DFT results

crystal & space group & functional & result \\
\hline
triclinic SrAgS$_2$O$_8$ & P-1, No. 2 & r2SCAN & Ag rms displacement from equilibrium along a, ⟨u_a²⟩^(1/2), at 298 K 0.087 Å; u$_{rms}$(Ag) along b at 298 K 0.099 Å; √⟨u_c²⟩ of Ag at 298 K 0.101 Å; Sr rms displacement from equilibrium along a, ⟨u_a²⟩^(1/2), at 298 K 0.106 Å; u$_{rms}$(Sr) along b at 298 K 0.116 Å; √⟨u_c²⟩ of Sr at 298 K 0.113 Å \\
trigonal IrBaTeO$_6$ & P312, No. 149 & r2SCAN & √⟨u_c²⟩ of O at 298 K 0.101 Å; rms displacement of O perpendicular to c at 298 K 0.094 Å \\